First-principles data

crystal, space group, system, method, V_F diffusion barrier E_mig for transport in all three directions at the HSE06 level [eV]
ScAl₃F₁₂, #167, "ion: F, by: vacancy, directions: 3", "a search for hops corrected in HSE06 (with a learned potential, which alone relaxed some or all structures)", 0.56